formula; case; theory; remark; Hf–I distance between the reacting atoms in the transition state [Å]; I–Ru distance between the reacting atoms in the transition state [Å]
Ru(0001) (clean surface); "reaction HfI4 → HfI3* + I* at a full inhibitor layer of butanal (bound by butanal → C4H7O* + ½ H2; 3.8 per nm²), in-plane cell area 1.57 nm²"; r2SCAN+rVV10; the inhibitors move aside, over an unknown barrier; 3.05; 3.44